Simulation summary

We ran LDA on r²SCAN+rVV10 geometries on a free-standing (111) film of 5 cation layers cut from cubic P-43m HfO2 (with 2 × (O replaced by 2 F) on each face per 44 Å² cell) (remark: not checked against measurements) and found that its ΔE_bulk of the parent phase relative to the m-phase (P21/c) is 127.7 meV per cation.